{"compound": "a-SiO2 (4.1 OH/nm²)", "system": "reaction [CH3O3S]* + Hf(NMe2)4 → NMe2* + [CH3O3S]Hf(NMe2)3 (Hf(NMe2)4 = tetrakis(dimethylamido)hafnium) at a full inhibitor layer of methanesulfonic acid (bound by MeSO3H + OH* → CH3SO3* + H2O; 3.4 per nm²), in-plane cell area 1.45 nm²", "method": "r2SCAN+rVV10", "remark": "not checked against measurements; an unconfirmed saddle; one patch of a glass that a learned potential made; the slab has a lower form", "ΔETS (vs. separated reactants) [eV]": -0.19, "energy barrier with respect to the adsorbed state [eV]": 0.71}